DFT results

one Fe atom on free-standing graphene with a divacancy rebuilt as three pentagons and three heptagons, at the transition state for passing through | r2SCAN+rVV10 | vertical distance from the sheet midplane 0.08 angstrom | QTAIM charge of Fe 0.88 e | site-projected moment of Fe (Hirshfeld scheme) 1.01 μB | N↑ − N↓ 0 μB | shortest Fe-C distance 1.71 angstrom | energy cost of deforming the sheet 6.67 eV
Ge dangling bond back-bonded to three O atoms near the GeO2/Ge(001) interface, 3.7 Å into the amorphous GeO2 from interface 2, total charge 0, reaction: Ge-H → bare Ge + H on a nearby anion | RPBE (remark: one path at one site in one model; not checked against measurements) | barrier for the forward reaction 0.78 eV | backward barrier 0.02 eV | reaction energy 0.76 eV
gaseous Ti(CH2SiMe3)Cl3, name: trichloro(trimethylsilylmethyl)titanium | ωB97M-V without VV10//ωB97X-D3(BJ) | magnitude of the dipole moment 2.52 D
the gas-phase ion-pair formation e⁻ + Zr(NHMe)4 → Zr(NHMe)3⁺ + NHMe⁻ + e⁻ | r2SCAN-D4//ωB97X-D3(BJ) (remark: not checked against measurements) | thermochemical threshold Eth(0 K) 8.77 eV
amorphous indium zinc oxide with an atomic In:Zn ratio of 1:3, O atom (bonded to 4 Zn at 1.99 to 2.13 Å), defect-free, quenched sample 1 | DFT (r2SCAN) (remark: such values missed their lab check; a learned potential made the glass; the sign means little, as η is near 1) | ¹⁷O quadrupolar coupling constant C_Q 2.71 MHz | EFG tensor asymmetry 0.98
ScRe2O6 [P21/c, no. 14], r2SCAN structure, axes b < c < a | LAK | average Fermi velocity 2.64 ×10⁵ m/s
niobium carbide(111) [Fm-3m, no. 225], 15.5 Å slab, relaxed in the 1×1 cell, cut between atomic planes 1.29 Å apart, with C outermost on one side and Nb on the other, on the side cut with C outermost, for the outermost C atom | DFT (r2SCAN) | z − z_bulk (z along the outward surface normal) -0.20 angstrom | displacement parallel to the surface from the ideal bulk site 0.00 angstrom | Bader effective charge Q -1.18 e | minimum C-Nb distance 2.066 angstrom
ZnF2(110) with a single ZnF2 unit added, reaction Zn* + 2 F* + CH4(g) → ZnF(CH3)(g) + HF(g) at the added Zn atom (originally bonded to 5 F), 1.65 nm² cell | RPBE//r2SCAN+rVV10 (remark: r2SCAN+rVV10 missed its lab check on which materials etch) | energy of the overall reaction per atom removed 1.30 eV
amorphous 3:1:2 indium-gallium-zinc oxide, O atom (bonded to 3 In and 2 Zn at 2.01 to 2.53 Å), defect-free, quenched sample 6 | DFT (r2SCAN) (remark: such values missed their lab check; a learned potential made the glass; the sign means little, as η is near 1) | ¹⁷O quadrupolar coupling constant C_Q -2.39 MHz | EFG tensor asymmetry 0.96
SiH2I2 adsorbed on the clean Cu(111) surface, coverage 1.14 per nm², intact | rev-vdW-DF2 (remark: partly dissociated, with a bond stretched by over 18%; at best metastable, as a reacted form is lower in r2SCAN+rVV10) | length of the shortest adsorbate-to-surface Si-Cu bond 2.39 angstrom
gas-phase DEA channel Rh(SiH3)(CO)4 + e⁻ → Rh(SiH3)(CO)3⁻ + CO | r2SCAN-D4//ωB97X-D3(BJ) (remark: not checked against measurements) | thermochemical threshold Eth(0 K) -0.92 eV
amorphous carbon-doped silicon oxide (SiCOH) with a methyl/Si molar ratio of two thirds (represented by Si27C18O45H54), one HCl molecule, at one cell's bottleneck, centred 1.82 Å from the nearest atom of the undisturbed glass, closest contact H to H 2.24 Å | PBE0-D3(BJ) on r2SCAN+rVV10 geometries (remark: not checked against measurements; the glass is a bond-switching model; a lower path may be missing) | permeation energy barrier ΔE_perm (top of the easiest pathway through the glass, with the free gas as zero) 0.05 eV | migration energy Em (deepest site to the peak of the lowest-barrier path across the glass) 0.48 eV
Mo((CH3)3CN)2(N(CH3)2)2 adsorbed on Si-terminated tetragonal MoSi2(112) precovered with 15.7 Si per nm², 1.65 nm² cell | r2SCAN+rVV10//rev-vdW-DF2 (remark: the same calculation in rev-vdW-DF2 missed its lab check on clean surfaces; the surface itself rearranges; the layer rearranges into a lower form than its reference; the search may have missed a lower arrangement of the layer; the layer is metastable; it binds differently on the clean surface) | adsorption energy difference from the bare surface (positive if weaker) 0.12 eV
B2* → 2 B* on the Si-terminated (10-12) surface of TaSi2 | rev-vdW-DF2 (remark: this method missed its lab check; the surface itself rearranges; a lower path, on which other bonds change too, may exist) | activation barrier relative to the adsorbed reactant 0.94 eV
the second transition state in the aqueous cleavage of the Si-Si bond of SiH2(OH)-Si(GeH3)3 (a cluster model of SiGe) by OH⁻, 3 further explicit waters, etchant at 1 mol/L, associative path; at this point: Si-Si breaks | B3LYP-D4/C-PCM | length of the Si–Si bond to the leaving group 2.988 angstrom | imaginary frequency (absolute value) 38 cm^-1
low quartz (silica), hydrogen at an interstitial site, net spin 1 μB at charge 0 and 0 μB at charge -1 | hybrid DFT (HSE06) (remark: one charge is never the lowest (negative U)) | trap level Et − Ev (−1/0) 4.68 eV | trap depth Ec − Et (−1/0) 3.14 eV
diamond (carbon), substitutional antimony atom, in its lowest form at each charge | DFT (r2SCAN) | relaxation volume of the defect with charge 0 18.0 Å^3 | strain derivative of the formation energy in charge state 0 under tensile biaxial strain in the (001) plane -906 meV/% | strain derivative of the defect formation energy for uniaxial stress along [110] (tensile strain positive), charge state 0, minimum over defect orientations -506 meV/% | maximum ∂E_form/∂ε over orientations, uniaxial tension along [110] with lateral relaxation, charge state 0 -388 meV/%
polar Pca2₁ phase of HfO2 with 6.25 cat.% Si, clamped to the polar phase's (001) plane at +2% biaxial strain, in its own lowest orientation, one quasi-random Hf30Si2O64 cell | DFT-PBEsol (remark: not checked against measurements) | shortest edge length of the pseudo-cubic unit cell 4.934 angstrom | intermediate-length cell edge in the pseudocubic setting 5.087 angstrom | largest pseudocubic lattice parameter 5.370 angstrom
alpha-alumina, ruthenium on the aluminum site, with the pure elements as reservoirs | hybrid DFT (HSE06) (remark: an unsure finite-size correction; a hybrid suits this metal reservoir poorly; not checked against measurements) | ΔEf(q = -5) with the Fermi energy at the VBM 41.78 eV
fluorinated wurtzite ZnO(10-10), with 11.9 F per nm², ligand transfer F* + Al(C2H5)3 → C2H5* + AlF(C2H5)2, which hands C2H5 to a top Zn atom (originally bonded to 4 F and 1 O), 1.34 nm² cell | RPBE//r2SCAN+rVV10 (remark: not checked against measurements; its electronic state is in doubt; the surface is metastable, as it has a lower form) | final-state energy before desorption, relative to the separated reactants -0.70 eV | reaction energy of the product desorption step 0.38 eV
chlorinated monoclinic HfO2(-111), with 2.3 terminal Cl and 6.9 bridging Cl per nm² | r2SCAN+rVV10 (remark: a thin slab's edges, which may be those of its other face) | absolute VBM position (vacuum level = 0) -7.85 eV | E_CBM (vs. vacuum) -4.41 eV
amorphous gallium zinc oxide with an atomic Ga:Zn ratio of 1:1, O atom (bonded to 3 Zn at 1.87 to 1.89 Å), defect-free, quenched sample 1 | HSE06 on r2SCAN geometries (remark: such values missed their lab check; a learned potential made the glass) | ¹⁷O quadrupolar coupling constant C_Q 4.35 MHz
perovskite-type SrTiO3/LaAlO3 superlattice with (111) interfaces, 1 and 1 cation planes in turn, stress-free, space group I-4, pseudocubic axes a ≤ b ≤ c, single domain at 0 K and fixed strain | DFT (LDA) (remark: the same calculation in r2SCAN+rVV10 missed its lab check; omits the quantum motion that keeps real SrTiO3 non-polar) | εr (E ⊥ layers, between ±1 MV/cm) 40.9 | polarization induced by 1 MV/cm (normal to the layers, in the stiffer sense) 3.47 μC/cm² | energy density stored at 1 MV/cm (normal to the layers, in the stiffer sense) 1.73 J/cm³ | polarization induced by 1 MV/cm (normal to the layers, in the softer sense) 3.60 μC/cm² | energy density stored at 1 MV/cm (normal to the layers, in the softer sense) 1.81 J/cm³
TiN [Fm-3m], under a constant hydrostatic tension of 2 GPa, in tension along [100], other stresses relaxed, stress and strain counted from the hydrostatic state | RPBE | σ_true (tension, ε = 1%) 4.58 GPa | σ_true (tension, ε = 2.5%) 10.4 GPa | σ_true (tension, ε = 5%) 17.8 GPa | σ_true (tension, ε = 7.5%) 23.0 GPa